| compound | case | method | remark | frozen-atom removal energy (to take neutral SiCl3 far away with every atom frozen) [eV] |
|---|---|---|---|---|
| H-covered Si(111) (one H on each first-layer Si) after incorporating 3.5 HCl units per nm² of surface | recoil ejection of SiCl3 from the surface, kick along the outward normal to the group SiCl3 as a whole, which has 1 Si-Si bond to the surface and whose Si lies 1.10 Å below the highest atom, 1.15 nm² cell at 0 K | r2SCAN+rVV10 on r2SCAN geometries | the same calculation in r2SCAN missed its lab check on differences between elements' cohesive energies | 3.15 |